Crystal & Symmetry & Theory & Calculated band gap E$_g$ [eV] \\
\hline
Al$_2$Co$_3$Pt & Cm & optB88-vdW & 0.0 \\